Simulation summary

With r2SCAN, we obtain for Na2Li2SrP2 in R-3m a conduction-band effective mass of 0.42 m0.
With PBEsol, we obtain for B19 PtV a mean density of states in a window of roughly ±0.2 eV centred on E_F of 0.950 states/eV per atom, a mean magnitude of the group velocity on the Fermi surface of 3.303 10⁵ m/s, an unscreened plasma energy averaged over polarisation directions of 5.140 eV and a direction-averaged resistivity scaling figure of merit (ρ_0λ) of 7.824 10⁻¹⁶ Ω m².
With r2SCAN, we obtain for lanthanum lutetium oxide in P-6m2 a mean atomic volume of 20 Å3/atom.
Calculations on Cl6LiRbSn in P312 (at 2 GPa) with r2SCAN+D3(BJ) (remark: without LO-TO splitting) yield a top zone-centre optical mode of 342 cm^-1.